GGA-PBEsol gives Nb$_2$MoRu (space group #123) a ΔH$_f$ of -0.22 eV/atom.